DFT results

Within PBEsol on HSE06 geometries, a nearest-neighbor Hf_Al–V_Al pair in AlN (charge -1, spin 1/2, about C1 symmetry, nucleus: Al with 4 N at 1.87 to 1.89 Å, 1.87 Å from the atom with the most spin) (remark: the sign means little, as η is near 1) is found to have a ²⁷Al nuclear quadrupole coupling constant (NQCC) of 3.14 MHz.
Within r2SCAN on HSE06 geometries, Ge on Al's site next to Si on Al's site in α-Al2O3 (R-3c) (charge -1, spin 1/2, about C3 symmetry, nucleus: Al with 6 O at 1.81 to 1.99 Å, 4.09 Å from the atom with the most spin, mean of 3 alike) (remark: this charge is never the stable one) is found to have a ²⁷Al nuclear quadrupole coupling constant (NQCC) of -4.59 MHz and a spin density integrated over the atom's Voronoi cell of 0.001 electrons.